Computed values

At the transition-state theory on optB88-vdW//r2SCAN+rVV10 level, the reaction Ru(EtCp)2 → C14H17Ru* + H* (by C-H scission; Ru(EtCp)2 = bis(ethylcyclopentadienyl)ruthenium) at a full inhibitor layer of (dimethylamino)trimethylsilane (bound by SiMe3(NMe2) → SiC5H14N* + ½ H2; 2.0 per nm²) on clean (100) surface of copper (lateral cell area 1.01 nm², under 10 Pa of gas) (remark: not checked against measurements; assumes that the H is carried off; crowded by its periodic images; with estimated vibrations) shows a log₁₀ of the net reaction rate per surface site (s⁻¹) at 150 °C, side reactions ignored of -14.3, a log₁₀ of the net reaction rate per surface site (s⁻¹) at 250 °C, side reactions ignored of -11.7 and a log₁₀ of the net reaction rate per surface site (s⁻¹) at 350 °C, side reactions ignored of -9.9. At the transition-state theory on rev-vdW-DF2//r2SCAN+rVV10 level, HfCl4 adsorbed on a full inhibitor layer of (dimethylamino)trimethylsilane (bound by SiMe3(NMe2) → SiC3H9* + C2H6N*; 1.1 per nm²) on Mo(110), with half a layer of O in threefold hollows (2×1) (1.82 nm² cell, gas at 10 Pa) (remark: not checked against measurements; with estimated vibrations) shows a base-10 logarithm of the equilibrium fractional coverage of the intact adsorbate at 250 °C, without reactions of -3.9. According to optB88-vdW//r2SCAN+rVV10, HfCl4 adsorbed on a full inhibitor layer of (dimethylamino)trimethylsilane (bound by SiMe3(NMe2) → SiC3H9* + C2H6N*; 1.2 per nm²), less one molecule per cell, on (2×1) oxygen-covered W(110) surface (½ ML in threefold sites) (1.70 nm² supercell) (remark: not checked against measurements) has a molecular ΔE_ads (negative for binding) of -1.93 eV. According to transition-state theory on r2SCAN+rVV10 (no better than guessing on published processes), the initial uptake of bis(ethylbenzene)molybdenum with no inhibitor on clean Mo(110) versus NH2-terminated AlN(0001) with one quarter of the top Al atoms carrying NH3 instead (precursor pressure at the surface 10 Pa) (remark: this method missed its lab check on sticking probabilities; first steps on ideal surfaces, not a film's selectivity; this approach missed its lab check on selectivity; uptake on AlN is rough; uptake on Mo(110) may be too high) has a log10 of the uptake rate ratio of Mo(110) to AlN at 150 °C of 17.8, a log10 of the uptake rate ratio of Mo(110) to AlN at 250 °C of 15.1 and a log10 of the uptake rate ratio of Mo(110) to AlN at 350 °C of 13.3. According to transition-state theory on ωB97M-V//r2SCAN+rVV10, tetrakis(dimethylamido)hafnium adsorbed on a full inhibitor layer of butanethiol (bound by BuSH → C4H9S* + H*; 0.8 per nm²) on bare amorphous HfO2 (1.19 nm² cell) (remark: not checked against measurements; one patch of a glass that a learned potential made; with estimated vibrations) has an activation energy for molecular desorption from the Arrhenius equation at 250 °C of 3.53 eV, a lg(k_des/s⁻¹), molecular desorption, T = 150 °C of -19.5, a lg(k_des/s⁻¹), molecular desorption, T = 250 °C of -11.4 and a lg(k_des/s⁻¹), molecular desorption, T = 350 °C of -6.0. According to rev-vdW-DF2//r2SCAN+rVV10, the reaction O-[C3H9Si]* + MoO2(acac)2 → O-MoO(acac)2(O[C3H9Si])* (MoO2(acac)2 = bis(acetylacetonato)dioxomolybdenum) at a full inhibitor layer of (dimethylamino)trimethylsilane (bound by SiMe3(NMe2) + H* → SiC3H9* + C2H7N; 2.7 per nm²), less one molecule per cell, on amorphous Al2O3 surface with an OH density of 7.2 nm⁻² (1.11 nm² supercell) (remark: not checked against measurements; an unconfirmed saddle; crowded by its periodic images; one patch of a glass that a learned potential made; the slab has a lower form) has a barrier height measured from the adsorbed state of 2.54 eV. At the r2SCAN+rVV10 level, the reaction Hf(OtBu)4 → Hf(OtBu)3* + OtBu* (Hf(OtBu)4 = tetrakis(tert-butoxo)hafnium) on (2×2)-O/Ru(0001) with 1/4 ML of O at hcp sites (1.76 nm² supercell) (remark: the saddle covers only part of the step; the saddle may be that of another motion) shows a d_TS(Hf–O) of the bond cleaved in the reaction of 4.03 Å, a TS imaginary frequency (lower bound) of 79 cm^-1 and a zero-point energy difference between the transition state and the separated reactants of -0.02 eV. According to transition-state theory on rev-vdW-DF2//r2SCAN+rVV10, the reaction Ru(tmm)(CO)3 → Ru(tmm)(CO)2* + CO* (Ru(tmm)(CO)3 = tricarbonyl(trimethylenemethane)ruthenium) at a full inhibitor layer of 1,3-dimethylimidazol-2-ylidene (bound by IMe → C5H7N2* + ½ H2; 3.4 per nm²), less one molecule per cell, on pristine TiN(100) (lateral cell area 1.78 nm², under 10 Pa of gas) (remark: not checked against measurements; a higher saddle may lie on the way; an unconfirmed saddle; its electronic state is in doubt; with estimated vibrations) has an Arrhenius activation energy of the reaction from the adsorbed state at 250 °C of 1.39 eV, a common logarithm of the forward reaction rate coefficient (per second, from the adsorbed state) at 250 °C of -2.1, a log10 k_r (reverse reaction, k_r in s⁻¹) at 250 °C of 2.0 and a log10 of the forward rate per site in s⁻¹ at 250 °C, ignoring the reverse reaction of -11.3. At the optB88-vdW//r2SCAN+rVV10 level, the reaction AlHMe2 → AlC2H6* + H* (AlHMe2 = hydridodimethylaluminium) on amorphous SiO2 surface with an OH density of 4.1 nm⁻² (1.45 nm² supercell) (remark: not checked against measurements; one patch of a glass that a learned potential made; the slab has a lower form) shows a ΔE, separated reactants → adsorbed products of -2.26 eV. According to transition-state theory on optB88-vdW//r2SCAN+rVV10, H2 adsorbed on Si(100)-(2×1), with one H on each dimer atom, carrying the product of Si-H* + Ru(tmm)(CO)3 → Si-Ru(CO)3(tmm·H)* (1.18 nm² cell) (remark: not checked against measurements; the precursor's own reaction is doubtful) has a lg(k_des/s⁻¹), molecular desorption, T = 150 °C of 12.3, a lg(k_des/s⁻¹), molecular desorption, T = 250 °C of 12.2, a lg(k_des/s⁻¹), molecular desorption, T = 350 °C of 12.1 and a lg(k_des/s⁻¹), molecular desorption, T = 450 °C of 12.0. According to r2SCAN+rVV10, the reaction O-H* + Ru(EtCp)2 → O-Ru(EtCp)* + EtCpH (Ru(EtCp)2 = bis(ethylcyclopentadienyl)ruthenium) at a full inhibitor layer of pyridine (bound by pyridine → pyridine*; 1.9 per nm²) on model ruthenium native oxide, disordered RuO2 on Ru(0001), OH density 3.8 per nm² (1.57 nm² supercell) (remark: not checked against measurements; one patch of a glass that a learned potential made; the reference layer relaxed to a lower form) has a ΔE, separated reactants → adsorbed products of 0.12 eV. At the transition-state theory on optB88-vdW//r2SCAN+rVV10 level, the reaction C6H11* + H2O → C6H12O + H* at a full inhibitor layer of 3-hexyne (bound by hexyne + H* → C6H11*; 2.7 per nm²) on amorphous MoO3 with 4.1 OH per nm² (a model of molybdenum's native oxide) (1.46 nm² cell, gas at 10 Pa) (remark: r2SCAN+rVV10 missed its lab check on layers' densities and losses; a higher saddle may lie on the way; an unconfirmed saddle; one patch of a glass that a learned potential made; the loss may only thin the layer; with estimated vibrations) shows a log₁₀ of the net reaction rate per surface site (s⁻¹) at 150 °C, side reactions ignored of -9.7, a log₁₀ of the net reaction rate per surface site (s⁻¹) at 250 °C, side reactions ignored of -7.7, a log₁₀ of the net reaction rate per surface site (s⁻¹) at 350 °C, side reactions ignored of -6.2 and a log₁₀ of the net reaction rate per surface site (s⁻¹) at 450 °C, side reactions ignored of -5.2. At the optB88-vdW//r2SCAN+rVV10 level, the reaction Ru(acac)2(CO)2 → RuC12H14O6* (in which its C bonds to the surface's O; Ru(acac)2(CO)2 = bis(acetylacetonato)dicarbonylruthenium) on amorphous TiO2 with 4.1 OH per nm² (1.46 nm² cell) (remark: r2SCAN+rVV10 missed its lab check on barriers; a lower, reacted state exists; one patch of a glass that a learned potential made) shows a barrier height measured from the adsorbed state of 1.10 eV. According to transition-state theory on HSE06-D3(BJ)//r2SCAN+rVV10, the reaction Si-H* + RuO4 → Si-(RuO4·H)* on 4H-SiC(0001) surface with each outermost Si atom capped by a single H (lateral cell area 0.98 nm², under 10 Pa of gas) (remark: r2SCAN+rVV10 missed its lab check on sticking probabilities; on the hexagonally stacked one of this polytype's two terraces; with estimated vibrations) has a log₁₀ of the net reaction rate per surface site (s⁻¹) at 150 °C, side reactions ignored of 0.2, a log₁₀ of the net reaction rate per surface site (s⁻¹) at 250 °C, side reactions ignored of 0.4, a log₁₀ of the net reaction rate per surface site (s⁻¹) at 350 °C, side reactions ignored of 0.5 and a log₁₀ of the net reaction rate per surface site (s⁻¹) at 450 °C, side reactions ignored of 0.7. According to r2SCAN+rVV10, the reaction RuCpEt(CO)2 → Ru(C5H5)(CO)2* + Et* (RuCpEt(CO)2 = dicarbonyl(cyclopentadienyl)(ethyl)ruthenium) on wurtzite CoO(0001) with 5.7 bridging OH per nm² (a model of native cobalt oxide) (1.40 nm² supercell) has a r(Ru–O) for the bond formed, product structure of 2.11 Å and a r(C–Co) for the bond formed, product structure of 1.99 Å. According to r2SCAN+rVV10, the reaction N-H* + Ru(C6H6)(chd) → N-Ru(C6H6)(chd·H)* (Ru(C6H6)(chd) = (benzene)(1,3-cyclohexadiene)ruthenium) on β-Si3N4(0001) surface terminated with 6.0 OH nm⁻² and 6.0 NH nm⁻² (1.50 nm² supercell) (remark: this method missed its lab check on barriers; a higher saddle may lie on the way; a lower path may exist; a spin crossing wasn't calculated; other bonds change too; the saddle may be that of another motion; the slab has a lower form) has a barrier height measured from the adsorbed state of 3.00 eV and a transition-state energy referenced to the reactants at infinite separation of 2.23 eV. According to transition-state theory on ωB97M-V//r2SCAN+rVV10, the reaction O-[C3H9Si]* + Ru(EtCp)2 → O-Ru(EtCp)* + [C3H9Si]EtCp (Ru(EtCp)2 = bis(ethylcyclopentadienyl)ruthenium) at a full inhibitor layer of (dimethylamino)trimethylsilane (bound by SiMe3(NMe2) + H* → SiC3H9* + C2H7N; 2.5 per nm²), less one molecule per cell, on a-Si2N2O with NH2, OH and NH surface densities of 1.7, 3.4 and 3.4 nm⁻² (lateral cell area 1.18 nm², under 10 Pa of gas) (remark: not checked against measurements; a higher saddle may lie on the way; from a constrained structure, not a true saddle; its edge-sharing tetrahedra may be unusually reactive; one patch of a glass that a learned potential made; the slab has a lower form; with estimated vibrations) has a common logarithm of the forward reaction rate coefficient (per second, from the adsorbed state) at 250 °C of -28.7. According to transition-state theory on r2SCAN+rVV10, the reaction O-H* + Ru(cymene)(chd) → O-Ru(cymene)(chd·H)* (Ru(cymene)(chd) = (1,3-cyclohexadiene)(p-cymene)ruthenium) on amorphous Ta2O5 surface with an OH density of 4.7 nm⁻² (lateral cell area 1.27 nm², under 10 Pa of gas) (remark: this method missed its lab check on sticking probabilities; a lower path may exist; one patch of a glass that a learned potential made; the slab has a lower form) has an Arrhenius activation energy of the reaction from the adsorbed state at 250 °C of 0.86 eV, a log10(ν / s⁻¹) of the reaction out of the adsorbed state at 250 °C of 12.0, a common logarithm of the forward reaction rate coefficient (per second, from the adsorbed state) at 250 °C of 3.7 and a log10 of the forward rate per site in s⁻¹ at 250 °C, ignoring the reverse reaction of 2.0. According to rev-vdW-DF2//r2SCAN+rVV10, the reaction O-[C3H9Si]* + Ru(EtCp)2 → O-Ru(EtCp)* + [C3H9Si]EtCp (Ru(EtCp)2 = bis(ethylcyclopentadienyl)ruthenium) at a full inhibitor layer of (dimethylamino)trimethylsilane (bound by SiMe3(NMe2) + H* → SiC3H9* + C2H7N; 2.3 per nm²), less one molecule per cell, on rutile SnO2(110) with 4.7 nm⁻² terminal OH and 4.7 nm⁻² bridging OH (1.29 nm² supercell) (remark: not checked against measurements; a product has no bond to the surface, and might desorb; may be too low, as electrons probably enter the slab's coarsely sampled conduction band; other bonds change too; sensitive to the slab's thickness) has a reaction energy to the fully separated products, referenced to the separated reactants of 3.86 eV. At the transition-state theory on optB88-vdW//r2SCAN+rVV10 level, H2 adsorbed on (0001)-oriented AlN (uppermost Al sites ¾ NH2, ¼ NH3) with N-bound MoOCl3 left by HCl elimination between MoOCl4 and a surface N-H group (1.00 nm² supercell) (remark: not checked against measurements; the polar slab has an unscreened field; the precursor's own reaction is doubtful) shows an activation energy for molecular desorption from the Arrhenius equation at 250 °C of 0.05 eV. At the r2SCAN+rVV10 level, the reaction Ru(tmm)(CO)3 → C7H5O3Ru* + H* (by C-H scission; Ru(tmm)(CO)3 = tricarbonyl(trimethylenemethane)ruthenium) on pristine TiC(100) (1.21 nm² supercell) shows a d_TS(C–H) of the bond cleaved in the reaction of 1.78 Å and a TS imaginary frequency (lower bound) of 155 cm^-1. According to optB88-vdW//r2SCAN+rVV10, H2 adsorbed on a full inhibitor layer of ethanol (bound by EtOH → C2H5O* + H*; 5.1 per nm²) on bare C54-TiSi2(001) (1.57 nm² cell) (remark: r2SCAN+rVV10 missed its lab check on layers' densities and losses; the reference surface relaxed to a lower form; the slab has a lower form) has a molecular ΔE_ads (negative for binding) of -0.06 eV.